[PBEsol] Si: silicon with 1 P added and 3 Si removed, in charge state +1, structure adf1ec: energy referenced to the starting point = -0.46 eV
[PBEsol] HfO2: the (−111) surface of monoclinic HfO2 with 1 O and 4 H added, structure f5702d: energy referenced to the starting point = -1.99 eV